Compound & Space group & Case & Method & Remark & Result & observed \\
\hline
zinc cadmium telluride ZnCd3Te4 & I-42m & - & PBEsol & - & enthalpy of formation -0.38 eV atom⁻¹ & - \\
LiHf2N3 & P-3m1 & - & PBEsol & - & cell volume per atom 11.4 A^3/atom & - \\
intermetallic Nb3Ta4Mo & P4/mmm & - & PET-OMat-S (machine-learned potential) & - & bulk elastic modulus 187 GPa & - \\
barium magnesium cadmium antimonide Ba2MgCd3Sb4 & C222 & - & HSE06 & - & cell volume per atom 31.0 A^3/atom & - \\
FeRh5 & P2/m & - & PET-OMat-S (machine-learned potential) & - & cell volume per atom 13.5 A^3/atom & - \\
intermetallic IrAg2CuAl4 & P3m1 & -1.6% uniaxial strain along [11-20] & PBEsol & - & calculated E_gap 0.00 eV & - \\
BeCd2STe2 & I-4m2 & - & PBEsol & doubtful & one-third of the trace of the high-frequency dielectric tensor 7.880; isotropically averaged refractive index n(λ → ∞) 2.807 & - \\
barium strontium oxide BaSr3O4 & Pm-3m & -1% biaxial strain in the (001) plane & LDA+SOC & - & E_strain 2.378 meV/atom; average in-plane stress (σ_xx + σ_yy)/2 (tensile > 0) -2.260 GPa & - \\
Li2SnF6 (lithium hexafluorostannate) & P-31m & - & HSE06 & - & calculated E_gap 7.83 eV & - \\
ZrIrLiAl & F-43m & - & r2SCAN & - & lowest zone-centre optic mode frequency (negative when imaginary) 150.6 1/cm & - \\
Lu5YO9 & P31m & - & PBEsol & - & elastic stiffness c13 109.2 GPa; elastic stiffness c33 196.3 GPa; elastic stiffness c44 88.07 GPa; Poisson's ratio (Voigt–Reuss–Hill average) 0.363; polycrystalline longitudinal elastic wave velocity v_l 4.822 km/s; polycrystalline transverse sound velocity 2.239 km/s & - \\
Ta2H (tantalum hemihydride) & I41/amd & - & HSE06 & - & enthalpy of formation -0.16 eV atom⁻¹ & Ta2H (phase not stated): formation enthalpy = -32.6 kJ/mol (single crystal, 298 K) \\
TiO2 (titanium(IV) oxide) & Pmmn & - & DD-RSH-CAM+SOC & - & calculated E_gap 6.16 eV & TiO2 (phase not stated): band gap = 3.2 eV \\
AgCuFe2O4 & P-6m2 & - & HSE03 & doubtful: the run may have ended in a false, metastable or unconverged electronic or spin state & calculated E_gap 2.05 eV & - \\
intermetallic Ag2CuAl3 & Pm & - & EAM (force field) & doubtful: it relaxed to a cell whose proportions differ from the given one's by over 8%; without LO-TO splitting & ω_max(Γ) 295 1/cm & - \\
beryllium zinc sulfide BeZnS2 & P-4m2 & - & optB88-vdW & - & Debye temperature from elastic constants 473.1 K & - \\
NaLiSn2Br6 & R3 & - & HSE06 & - & calculated smallest valence-to-conduction band gap at the same k-point 3.695 eV & - \\
hafnium tantalum niobium carbide HfTaNbC3 & I4mm & - & r2SCAN & - & phonon resistivity ρ_ph perpendicular to c at T = 300 K 32.61 micro-ohm cm; c-axis resistivity due to electron-phonon scattering at 300 K 20.76 micro-ohm cm; λ_e-ph 0.926; electronic MFP λ_e (T = 300 K) 3.701 nm & - \\
SrVF6 & R-3m & - & SevenNet-0 (machine-learned potential) & - & cell volume per atom 13.4 A^3/atom & - \\
intermetallic Ti5Ir4Al & P4/mmm & - & HSE06 & - & enthalpy of formation -0.80 eV atom⁻¹ & - \\
intermetallic SrMgAgBi & F-43m & - & HSE06 & doubtful & calculated E_gap 0.38 eV & - \\
PdIn & Pm-3m & -0.8% uniaxial strain along [110] & mBEEF & - & calculated E_gap 0.00 eV & unstrained PdIn (B2, Pm-3m): band gap = 0 eV (a metal, no gap) \\
Ba4GeP & P4/mmm & - & PBEsol & - & lowest zone-centre optic mode frequency (negative when imaginary) 32.07 1/cm & - \\
BiMgPSi & I212121 & - & BEEF-vdW & doubtful: the gap is so narrow that the bands may be inverted & m_h* (harmonic average over directions) 0.121 m_0 & - \\